First-principles data

Task: estimate the ωB97M-V//r²SCAN+rVV10 result for the reaction HfCl2* + 2 F* → Hf vacancy + HfF2Cl2(g) at a top Hf atom (originally bonded to 5 F and 1 O) on amorphous HfO2 surface with an F coverage of 6.7 nm⁻² (1.19 nm^2 surface supercell) (remark: not checked against measurements; a state may be metastable; one patch of a glass that a learned potential made; the surface is metastable, as it has a lower form).
Answer: E_des of the etch product 4.49 eV

Task: estimate the ωB97M-V//r²SCAN+rVV10 result for the reaction Al(Me2amd)2* + F* → Al vacancy + AlF(Me2amd)2(g) (Me2amd = N,N'-dimethylacetamidinate) at a top Al atom (originally bonded to 5 F) on α-AlF3(01-12) at its fivefold site (1.92 nm² cell) (remark: not checked against measurements; a state may be metastable).
Answer: E_des of the etch product 4.85 eV